DFT results

Task: estimate the PBEsol result for TaV2MoO6 (space group #146) (remark: doubtful).
Answer: net magnetic moment μ 0.3 μB per atom

Task: estimate the PBEsol result for the V(Ta)^0 defect in TaAs2 (space group #12) (As-rich environment, 36 atoms per supercell).
Answer: formation energy 2.4 eV